Calculated properties

Cd<sub>4</sub>SSe<sub>3</sub> [Pmm2]
functional: LDA
lattice parameter a: 4.216 Å
b: 8.438 Å
lattice parameter c: 5.952 Å
ρ: 5.636 g/cm³
average distance from each atom to its closest neighbor: 2.556 Å
average distance from Se to its 4 nearest neighbors: 2.604 Å

L21 TiFe<sub>2</sub>Sn(110) surface, 4.2-Å-thick slab
functional: LDA
net spin moment: 0.38 μB per atom

Sr<sub>2</sub>ZnTeO<sub>6</sub> [Fm-3m]
functional: PBE
cell volume per atom: 13.5 A^3/atom

LT-TiPtGe, substitutional copper impurity at the platinum site, on 1 of 8 sublattice sites
functional: PET-OMat-S+D3(BJ) (machine-learned potential)
substitution energy E<sub>sub</sub>: 1.91 eV

BAlNP [R3m], substitutional carbon impurity at the nitrogen site, on 1 of 7 sublattice sites
functional: rSCAN
theoretical width of the largest electronic gap close to E<sub>F</sub>: 0.985 eV
theoretical energy gap between occupied and unoccupied states: 0.000 eV

Sb<sub>4</sub>SeTe<sub>5</sub> [P2/m], 2D sheet, 1 monolayer
functional: HSEsol
theoretical minimum direct band gap: 1.206 eV

Al<sub>3</sub>PAs<sub>2</sub>(11-20) surface [P3m1], 6.0-Å-thick slab
functional: HSEsol
CBM depth below vacuum: 4.98 eV

FeS (iron(II) sulfide), 2D sheet
functional: r²SCAN
workfunction: 4.95 eV